First-principles data

formula, space group, case, theory, HSE06 energy separation between the deepest arsenic vacancy level and the nearer band edge [eV], HSE06 donor ionization energy [eV]
germanium diarsenide (GeAs2), Pbam, vacant arsenic site (Vac_{As}), the study of a defect in HSE06 (with r2SCAN+rVV10's lattice and size correction), 0.65, 1.07